First-principles data

We ran HSE06 on Na3Ba2SrAsSb2 (space group Amm2) and found that its E_mix (ref. Na3Ba3AsSb2 and Na3Sr3AsSb2, both P-62m) is 1.460 meV per atom.